| Crystal | Case | Functional | Remark | IR intensity per cell with the field normal to the surface [km/mol] |
|---|---|---|---|---|
| H-saturated Si(100)-2×1 (two H per dimer, one on each Si) | band of the bend of SiH bonded to three Si (8 modes per cell) at the reacting site before the step Si-H* + RuCp2 → Si-Ru(C5H5)* + CpH, slab model with a cell area of 1.2 nm² | DFT (PBEsol) | not checked against measurements | 0.5 |
| amorphous SiO2 with 4.1 OH per nm² | band of the bend of OH bonded to Si (mixed with the Si-O stretch of OH bonded to Si; motion of the slab's own bonds; the 2nd highest in wavenumber of 4 such; one mode per cell) at the reacting site before the step O-H* + Hf(NEtMe)4 → O-Hf(NEtMe)3* + HNEtMe, 1.5 nm² cell | DFT (PBEsol) | not checked against measurements; one small patch, and a learned potential made the glass | 0.0 |
| OH-terminated α-Al$_{2}$O$_{3}$(0001) with 15.3 bridging OH nm⁻² | band of the bend of CH bonded to two C and Hf (mixed with the C-C stretch of CH bonded to two C; the 3rd highest in wavenumber of 8 such; one mode per cell) at the reacting site after the step O-H* + Hf(MeCp)2Me(OMe) → O-Hf(MeCp)2(OMe)* + CH4, slab model with a cell area of 1.4 nm² | r2SCAN+rVV10 | not checked against measurements; the product may have lower forms | 1.1 |
| β-Si$_{3}$N$_{4}$(0001) surface terminated with 6.0 NH$_{2}$ and 6.0 NH per nm² | band of the bend of NH bonded to two Si (the lower in wavenumber of 2 such; 2 modes per cell) at the reacting site before the step N-H* + MoCl5 → N-MoCl4* + HCl, slab model with a cell area of 1.5 nm² | r2SCAN+rVV10 | not checked against measurements | 1.4 |